{"formula": "a single Cu adatom on Cu(100) with Al in a quarter of its top layer", "xc": "transition-state theory on RPBE with r²SCAN+rVV10's prefactor", "remark": "not checked against measurements; the added element's arrangement is assumed; the prefactor is assumed, and may be tenfold off", "per-path rate constant for adatom exchange with a surface atom at 25 °C [s⁻¹]": 0.056, "per-path rate constant for adatom exchange with a surface atom at 100 °C [s⁻¹]": 34, "per-path rate constant for adatom exchange with a surface atom at 250 °C [s⁻¹]": 49000, "per-path rate constant for adatom exchange with a surface atom at 400 °C [s⁻¹]": 2.8e+06}